Computed values

crystal & space group & case & functional & remark & result & experiment \\
\hline
scandium sesquisulfide & Fddd & sodium substitutional on scandium (site 1 of 2), 1 in 16 & HSE & doubtful: the moment doesn't fit the electron count, so bands are partly filled on this k-mesh & calculated widest band gap in the vicinity of the Fermi level 1.816 eV; calculated E_LUMO − E_HOMO 0.000 eV; total magnetic moment per cell 1 Bohr magnetons; maximum spin magnetic moment on a single atom 0.066 Bohr magnetons & undoped Sc2S3 (Fddd): band gap 2.78 eV \\
IrO2 & - & (100) film, about 9 Å thick, with S for the outermost O & GGA-PBEsol & - & average nearest-neighbor distance 1.997 angstrom; vertical distance between the top and bottom atoms 9.505 angstrom; substituent–host NN distance in the slab 2.163 angstrom & - \\
Co2Ni6Pd & C2/m & - & GGA-PBEsol & - & V/N 10.9 A^3/atom & - \\
F2O6P2Te & P-3 & 2D sheet, 2 layers & SevenNet-l3i5+D3(BJ) (machine-learned potential) & - & cleaving energy 0.26 J/m2 & - \\
AsCaNSr2 & Imma & sulfur substitutional on arsenic, 1 in 6 & HSE & doubtful: it includes the strain energy of another functional's geometry & substitutional energy 0.03 eV & - \\
CdMgPb2Se6Sn2 & C2 & - & HSE & - & median energy of optical transitions 3.358 eV; excess enthalpy over a mechanical mixture of Imm2 PbCdSnSe3 and Imm2 PbMgSnSe3 -0.673 meV per atom & - \\
HgMg2Te5Zn2 & Imm2 & (100) surface plane, 6.7 Å film & HISS & - & conduction band minimum below the vacuum level 3.24 eV & - \\
ordered Hf0.5Zr0.5Fe2 & F-43m & neutral zirconium vacancy, 24-atom cell, from the pure elements & GGA-PBEsol & - & ΔEf 3.51 eV & - \\
AgHfSc & Pnma & (001) surface plane, 6.0 Å film & HSE & - & calculated energy band gap 0.00 eV & - \\
NiVO4 & C2/c & (110) surface, 9.0 Å film & PBEsol+DMFT & - & largest long-lived d-shell local moment in the paramagnetic state 1.047 Bohr magnetons; instantaneous d-shell moment (maximum over sites) 1.454 Bohr magnetons & - \\
CdGePt & Pnma & - & WC & - & density of electronic states g(E) within roughly 0.4 eV on either side of the Fermi level 0.335 states/eV per atom & - \\
BaCu2HfSe4 & I222 & (001) surface plane, 8.5 Å film & HSE & - & ionization potential (IP) 6.01 eV & - \\
AuSiY & P-6m2 & neutral silicon vacancy, 36-atom cell & GGA-PBEsol & doubtful: it relaxed to a cell whose proportions differ from the given one's by over 8% & density of electronic states g(E) within roughly 0.4 eV on either side of the Fermi level 0.512 states/eV per atom & - \\
Hf3N4Nb & C2/c & - & GGA-PBEsol & - & V/N 11.1 A^3/atom & - \\
AlBa2Zn & R3m & (11-20) surface plane, 4.5 Å film & GGA-PBEsol & - & surface energy 0.55 J/m2 & - \\
MoCo2 & P63/mmc & (10-10) surface, 8.0 Å film & MACE-MPA-0 (machine-learned potential) & - & surface energy 2.53 J/m2 & - \\
Mn3Fe6CoPt2 & Pmm2 & neutral Mn vacancy (site 1 of 3), 48-atom cell & GGA-PBEsol & doubtful & average outward breathing displacement of the defect's nearest neighbours -0.036 angstrom; greatest distance moved by any host atom 0.085 angstrom & - \\
ordered InAs0.8Sb0.2 & Cm & neutral native indium interstitial, 30-atom cell, from the pure elements & OFR2 & doubtful: it includes the strain energy of another functional's geometry & ΔEf 2.13 eV & - \\
VCrPd14 & P4/mmm & - & HSE12s & doubtful: the run may have ended in a false, metastable or unconverged electronic or spin state & density of electronic states g(E) within roughly 0.4 eV on either side of the Fermi level 0.589 states/eV per atom; spin polarization around the Fermi energy 59.88 %; maximum spin magnetic moment on a single atom 3.679 Bohr magnetons & - \\
Rh4ScTe4Y3 & P-43m & - & HSE & - & density 7.740 g/cm3; average nearest-neighbor distance 2.755 angstrom; lattice parameter a 6.421 angstrom; average distance from Sc to its 4 nearest neighbors 2.704 angstrom; average distance from Y to its 4 nearest neighbors 2.807 angstrom & - \\
AlCOY & R-3m & - & GGA-PBEsol & - & hole effective mass mh* harmonically averaged over directions 0.403 mₑ; Voigt–Reuss–Hill shear modulus 108.2 GPa; Young's modulus E in the Hill approximation 265.6 GPa; single-crystal elastic constant C11 311.0 GPa; single-crystal elastic constant C12 76.96 GPa & - \\
CuGa2MnRh4 & P4/mmm & neutral gallium vacancy (site 1 of 2), 32-atom cell, from the pure elements & PET-OMat-S (machine-learned potential) & not the ground state & ΔEf 3.36 eV & - \\
C2N2Nb3Ta & P-6m2 & (11-20) surface plane, 7.5 Å film & r²SCAN & - & density of electronic states g(E) within roughly 0.2 eV on either side of the Fermi level 0.580 states/eV per atom & - \\
PRbZn & P-6m2 & - & r²SCAN+D3(BJ) & - & average electron effective mass 0.19 mₑ & - \\